{"formula": "gaseous VCp(OH)⁻", "case": "quintet, anion of: (cyclopentadienyl)(hydroxo)vanadium", "xc": "ωB97X-D3(BJ)", "remark": "the ion is at best metastable", "Hirshfeld charge on the V atom [e]": -0.19, "Hirshfeld charge on the cyclopentadienyl ligand [e]": -0.42, "Hirshfeld charge on the hydroxo ligand [e]": -0.39, "Hirshfeld spin population on the V atom": 3.55, "Hirshfeld spin population on the cyclopentadienyl ligand": 0.34, "Hirshfeld spin population on the hydroxo ligand": 0.10}